Calculated properties

Crystal, Space group, Theory, Remark, ΔH_mix relative to SbSn2 (P2) and SbGe2 (P2) [meV atom⁻¹]
Sb4Sn7Ge, P2, DFT-PBEsol, doubtful: the cell and its end members may not have kept one structure, 3.916